{"compound": "antiferrodistortive SrTiO₃", "system": "Cr_Ti defect, spin-1 center in the 0 charge state, symmetry close to C1", "method": "r²SCAN on HSE06 geometries", "remark": "some of the distortion may be the host's own", "total chromium spin population [electrons]": 1.87, "total oxygen spin population [electrons]": 0.06, "total strontium spin population [electrons]": 0.01, "total titanium spin population [electrons]": 0.06}
{"compound": "wurtzite ZnO", "space_group": "P63mc", "system": "Cr on Zn's site, charge +1, spin 3/2, about Cs symmetry", "method": "DD-PBE0 on HSE06 geometries", "total chromium spin population [electrons]": 2.77, "total oxygen spin population [electrons]": 0.18, "total zinc spin population [electrons]": 0.04}
{"compound": "Si2N2O", "space_group": "Cmc21", "system": "Cr on Si's site, charge -1, spin 3/2, about C1 symmetry", "method": "DD-PBE0 on HSE06 geometries", "total chromium spin population [electrons]": 2.78, "total nitrogen spin population [electrons]": 0.10, "total oxygen spin population [electrons]": 0.07, "total silicon spin population [electrons]": 0.06}
{"compound": "rutile TiO₂", "system": "Cr_Ti defect, spin-1/2 center with charge +1 and roughly C1 symmetry", "method": "PBEsol on HSE06 geometries", "total chromium spin population [electrons]": 0.99, "total oxygen spin population [electrons]": -0.05, "total titanium spin population [electrons]": 0.07}
{"compound": "monoclinic ZrO₂", "system": "Cr_Zr defect, spin-1/2 center with charge +1 and roughly C1 symmetry", "method": "PBEsol on HSE06 geometries", "total chromium spin population [electrons]": 1.02, "total oxygen spin population [electrons]": -0.04, "total zirconium spin population [electrons]": 0.03}